First-principles data

homogeneous gas-phase silylation step SiBr₄ + SiH₄ → SiH₃SiBr₃ + HBr by transition-state theory with Eckart tunneling on PW6B95-D3(BJ)//ωB97X-D3(BJ) (remark: not checked against measurements) -> log10 rate constant (cm3 molecule-1 s-1, 100 °C, high-P limit) -45.6, log10 rate constant (cm3 molecule-1 s-1, 200 °C, high-P limit) -38.6, log10 rate constant (cm3 molecule-1 s-1, 300 °C, high-P limit) -33.9, log10 rate constant (cm3 molecule-1 s-1, 400 °C, high-P limit) -30.7
a-InGaZnO (In:Ga:Zn = 2:1:1), O atom (bonded to 1 In, 1 Ga and 1 Zn; 3.57 Å from the defect) at interstitial H (charge -1; as H on metal; nearest metals In at 1.7 Å, In at 2.1 Å, Zn at 2.5 Å, In at 3.2 Å and In at 3.4 Å) by LAK on r²SCAN geometries (remark: such values missed their lab check; a learned potential made the glass; usually not the lowest form at this charge; includes a lasting rearrangement of the glass) -> ¹⁷O quadrupole coupling constant (C_Q) 4.40 MHz
CdSe (cadmium selenide) in No. 216, slip by 1/2[110] on (001), d = 1.53 Å between the atomic planes on either side of the cut by LDA on r²SCAN geometries (remark: not checked against measurements) -> unstable stacking-fault energy, relaxed only along the normal 1097 mJ/m²
α-AlF₃(011̄2) + 1 AlF₃, reaction AlI2* + F* + HI(g) → AlI3* + HF(g) at the added Al atom (originally bonded to 5 F), A = 1.92 nm² per surface cell by RPBE//r²SCAN+rVV10 (remark: not checked against measurements; a state may be metastable) -> reaction energy of ligand uptake 0.64 eV